Formula & Symmetry & Case & Functional & Remark & Result \\
\hline
As$_4$O$_2$SSe$_3$ & P1 & - & HISS & doubtful: it includes the strain energy of another functional's geometry & energy relative to the composition-weighted average of As$_2$OS$_2$ and As$_2$OSe$_2$ in their P1 forms 21.92 meV per atom \\
FeO$_6$Sr$_2$Y & Fm$\bar{3}$m & - & vdW-DF2 & not the ground state; without LO-TO splitting & maximum zone-center phonon frequency (no LO-TO splitting) 731 cm⁻¹ \\
Ca$_2$FeO$_6$Zr & Fm$\bar{3}$m & in the unit cell of Ba$_2$ZrFeO$_6$ & PET-OMat-S (machine-learned potential) & - & lowest optical-branch frequency at the BZ center (negative for an imaginary mode) -174.3 cm⁻¹ \\
Rh$_3$Ti$_2$Y & P4/mmm & in the unit cell of YHf$_2$Rh$_3$ & HSE06 & - & lowest optical-branch frequency at the BZ center (negative for an imaginary mode) 50.09 cm⁻¹ \\